We ran rev-vdW-DF2 on the reaction Hf(cyclo[CCHCHCHCH])Cp(NH)Cl* → Hf(cyclo[CCHCHCHCH])Cp(NH)* + Cl* on Hf/N-terminated HfN(100) and found that its r(Hf···Cl) of the scissile bond in the transition structure is 2.96 angstrom, its abs(ν_imag) at the TS, rigid slab is 24 1/cm, its net adsorbate charge at the transition state from Bader analysis is -1.31 e and its E_ZPE(TS) − E_ZPE(IS) is 0.03 eV.